Simulation summary

Re3Ir [I4/mmm], (001)-plane biaxial strain: +2%, cell clamped out of plane / MACE-MPA-0 (machine-learned potential) / elastic strain energy 26.14 meV/atom / average in-plane stress (tensile positive) 13.47 GPa
ordered Hf0.5Zr0.5O2 [P21/m], (010) biaxial strain, ε = -1% / DFT-PBE / elastic strain energy 2.127 meV/atom / average in-plane stress (tensile positive) -2.761 GPa
β-diplatinum silicide, (0001) biaxial strain, ε = -2.4% / MACE-MPA-0 (machine-learned potential) / elastic strain energy 9.272 meV/atom / average in-plane stress (tensile positive) -5.367 GPa
ordered Sn0.25Ge0.375Si0.375 [Pm], (001) biaxial strain, ε = -1.2% / GFN1-xTB (tight binding) / elastic strain energy 2.716 meV/atom / average in-plane stress (tensile positive) -1.466 GPa
Ca2SrP2O8 [R-3m], uniaxial strain ε = +3.6% along [0001] / DFT-PBEsol / elastic strain energy 7.774 meV/atom / axial stress under uniaxial loading (tensile positive) 5.756 GPa
SnSi3C4 [P-43m], +0.5% biaxial strain in the (111) plane / GFN1-xTB (tight binding) / elastic strain energy 0.794 meV/atom / average in-plane stress (tensile positive) 2.163 GPa
ordered MoS1.5Se0.5, two-dimensional (2D) nanosheet, under an in-plane biaxial strain of +0.5% / Stillinger-Weber (force field) / elastic strain energy 0.583 meV/atom / average in-plane stress σ2D (+ tensile, − compressive) 0.635 N/m
ScBi2FeO6 [R3], (0001) biaxial strain, ε = +0.5% / PET-OMat-S (machine-learned potential) / elastic strain energy 0.602 meV/atom / average in-plane stress (tensile positive) 1.387 GPa